Simulation summary

Within r2SCAN+rVV10, Y- and Ta-codoped o-ZrO2 (Pca2₁), Y at 6.25% and Ta at 6.25% of the cation sublattice (stress-free, one quasi-random Zr28Y2Ta2O64 cell) is found to have a mean static permittivity (at fixed strain) of 25.4, a static permittivity along the long axis a (at fixed strain) of 21.7, a static permittivity along b (at fixed strain) of 27.4 and a static permittivity along the polar axis c (at fixed strain) of 27.0.

am-Al60Ti40 (without spin) was studied in r²SCAN (remark: not checked against measurements; a learned potential made the glass; rough, from one cell), where its bulk modulus equals 110 GPa.

the (CH3)3CN adlayer on the Si-terminated Mo5Si3(110) surface (1.01 nm² cell) was studied in RPBE//rev-vdW-DF2 (remark: not checked against measurements; the surface itself rearranges; at best metastable in rev-vdW-DF2; a forced packing, past saturation), where its mean formation energy per adsorbate (6.0 per nm², against CH4(g), NH3(g) and H2(g)) equals 6.53 eV.

the gas-phase dissociative ionization e⁻ + GaMe(tBu) → Ga(tBu) + CH3⁺ + 2 e⁻ was studied in ωB97M-V//ωB97X-D3(BJ) (remark: not checked against measurements), where its thermochemical threshold energy at 0 K equals 11.18 eV.